{"compound": "initially adsorbate-free Al(110) slab with Br added at an areal density of 6.7 nm⁻²", "system": "recoil ejection of AlBr from the surface, outward-normal kick to the whole AlBr group incl. shared ligands, 7 Al-Al, 1 Al-Br and 1 Br-Al bonds to the surface, Al 2.24 Å below the highest atom, 0.90 nm² cell, 0 K, single trajectory at 3.651 eV recoil", "method": "r2SCAN molecular dynamics", "kinetic energy of the AlBr centre-of-mass motion normal to the surface after 22.71 fs [eV]": 2.86, "kinetic energy of the AlBr centre-of-mass motion normal to the surface after 46.06 fs [eV]": 1.95, "kinetic energy of the AlBr centre-of-mass motion normal to the surface after 71.76 fs [eV]": 1.86, "kinetic energy of the AlBr centre-of-mass motion normal to the surface after 102.48 fs [eV]": 1.76, "kinetic energy of the AlBr centre-of-mass motion normal to the surface after 129.75 fs [eV]": 1.53, "kinetic energy of the AlBr centre-of-mass motion normal to the surface after 160.92 fs [eV]": 1.22}